Simulation summary

Experiment gives Li4SiO4 (P21/m) a formation enthalpy of -556.9 kcal/mol (298 K).
Task: estimate the r2SCAN result for lithium orthosilicate (Li₄SiO₄) (space group Cmcm).
Answer: formation energy -2.55 eV/atom

Task: estimate the r2SCAN+rVV10 result for a (0001)-oriented surface of KNbSe₂ (space group P6₃/mmc).
Answer: ionization energy 2.04 eV

Task: estimate the r2SCAN result for a (001)-oriented surface of Mn₃Al₃Ge (space group P4/nmm).
Answer: surface energy 1.24 J/m2

Q: What does r2SCAN+U give for V4SiO6 (space group Pnma)?
A: The calculated band gap is 2.37 eV.

Task: estimate the r2SCAN+rVV10 result for interstitial H in CdInSbTe (space group Pmn2₁).
Answer: binding energy of one added H atom -1.70 eV, volume that one added H atom takes up 24.3 Å³ and change of the cell's net moment with one H atom added 0.00 μB

Task: estimate the r2SCAN result for Mg₅PdCd₄Si₁₀P₂₀ (space group I4̄).
Answer: volume 20.8 Å³/atom

Task: estimate the r2SCAN+U result for Ca₅V₃O₁₃ (space group P6̄).
Answer: shear modulus 31 GPa and Young's modulus 82 GPa

Q: What does r2SCAN+rVV10 give for a (0001)-oriented surface of Pb₂Sc₅Zr₂N₆ (space group P6₃/mmc)?
A: The work function is 4.77 eV.

Task: estimate the r2SCAN result for Pd₅GaAs (space group P4/mmm).
Answer: bulk modulus 169 GPa

Task: estimate the HSE06 result for Ga₂SiSe (space group I4̄2d).
Answer: calculated least direct gap 1.78 eV, calculated band gap with spin-orbit coupling 1.65 eV, density 4.38 g/cm³ and energy above competing phases 43 meV/atom

Q: What does HSEsol give for Pb₂₉TeSe₃₀ (space group P4/m)?
A: The volume is 28.2 Å³/atom.

Task: estimate the r2SCAN result for Ti₄MoB₂HTe (space group I4/mcm).
Answer: volume 12.6 Å³/atom

Q: What does r2SCAN+rVV10 give for Na₂InGaGe₄N₈ (space group P1)?
A: The density is 5.35 g/cm³, the energy above competing phases is 36 meV/atom and the cohesive energy is 4.28 eV/atom.

Task: estimate the HSE06 result for NaNpO₄ (space group Cmmm).
Answer: calculated band gap 2.79 eV

Q: What does r2SCAN give for a (011̄8)-oriented surface of Ni₃Ga₄ (space group R3̄m) (ISPIN = 1)?
A: The work function is 4.80 eV.

Task: estimate the r2SCAN result for Ta₂ReFeAl₂ (space group Cmcm) (remark: the magnetic order is undecided).
Answer: net magnetic moment 0.32 μB/atom

Task: estimate the r2SCAN+U+rVV10 result for CuTcO₄ (space group P6₃mc).
Answer: shear modulus 13 GPa and Young's modulus 36 GPa

Task: estimate the r2SCAN result for Mn₄NiBi₄ (space group P1̄).
Answer: shear modulus 12 GPa and Young's modulus 33 GPa

When ReGe2 (phase not stated) is measured, the formation enthalpy is -8.37 kJ/mol (vapor-tension measurements).
Task: estimate the r2SCAN result for ReGe₂ (space group C2/m).
Answer: formation energy 0.03 eV/atom

Task: estimate the r2SCAN+rVV10 result for PbFCl-type lead fluoroiodide.
Answer: net magnetic moment 0.00 μB/atom

Q: What does r2SCAN give for a (102)-oriented surface of Sc₂Pt (space group Pnma)?
A: The work function is 3.02 eV.

Task: estimate the r2SCAN result for a (133)-oriented surface of Ti₃AlGeSi₄ (space group Cmc2₁).
Answer: surface energy 1.62 J/m2

Task: estimate the r2SCAN result for magnesium heptaboride (MgB₇) (space group Imma).
Answer: formation energy -0.16 eV/atom

Task: estimate the HSEsol result for LaYMgO₄ (space group I4mm).
Answer: calculated least direct gap 4.48 eV, density 5.71 g/cm³ and energy above competing phases 178 meV/atom

Task: estimate the r2SCAN result for a (110)-oriented surface of Ti₄MoCo₃ (space group P4/mmm) (remark: on (110), with the saddle 0.57 eV below the gas).
Answer: barrier to splitting gaseous H2O in r2SCAN 0.00 eV

Task: estimate the r2SCAN+U result for CrV₃MoO₁₂ (space group C2).
Answer: bulk modulus 74 GPa

Task: estimate the r2SCAN+rVV10 result for Ba₇Ga₆C₃₆ (space group P6̄2m).
Answer: formation energy -0.20 eV/atom

Q: What does r2SCAN+U give for CrTaMo2O10 (space group P4/n)?
A: The formation energy is -2.25 eV/atom.

Q: What does r2SCAN+rVV10 give for Ti3S7 (space group P-3)?
A: The net magnetic moment is 0.00 μB/atom.

Q: What does r2SCAN give for a (001)-oriented surface of Sr₂LaAl₂O₇ (space group I4/mmm)?
A: The surface energy is 0.70 J/m2.

Q: What does r2SCAN give for a (010)-oriented surface of La₂Y₅Hf₆N₁₅ (space group Cm)?
A: The surface energy is 2.27 J/m2.

Q: What does RPBE give for the (110) surface of Ru2ZrAl (space group Fm-3m)?
A: The adsorption energy of N by RPBE is -1.02 eV.